LiInRh4O8 (space group F-43m) by r²SCAN + SOC (remark: The undoped crystal's own electrons and holes change the coefficient by 10 μV/K or more up to 10¹⁸ per cm³ at 600 K and up to 10²⁰ at 900 K, and the second set's often at heavier doping and lower temperature too. Those values, of which some even have their sign reversed, hang on the gap, and on giving electrons and holes the same relaxation time. r2SCAN usually makes a gap too narrow. HSE06 gives these bands a gap of 2.36 eV) => Seebeck coefficient at zero doping and 600 K with 1/τ(E) ∝ DOS(E) -786 μV/K, Seebeck coefficient at zero doping and 900 K with 1/τ(E) ∝ DOS(E) -520 μV/K
LaFeSi (space group P4/nmm) by r2SCAN meta-GGA => root-mean-square displacement of La along one axis at 0 K 0.038 angstrom, root-mean-square displacement of Fe along one axis at 0 K 0.047 angstrom, root-mean-square displacement of Si along one axis at 0 K 0.052 angstrom
Fe2CuAgO4 (space group P-6m2, #187), at T = 600 K by r²SCAN+U => phonon thermal conductivity 8.1 W/mK, isotopically pure lattice thermal conductivity 8.1 W/mK, κ_lat (grain size 100 nm) 5.8 W/mK, lattice thermal diffusivity 2.5 mm²/s, volumetric heat capacity at constant volume 3.26 MJ/(m³ K), heat-capacity-weighted anharmonic phonon linewidth as a percentage of frequency 4.6
AlGa4Sb5 (space group R3m, #160) by HSE06 + SOC => S (undoped, 600 K) -401 μV/K, S (undoped, 900 K) -281 μV/K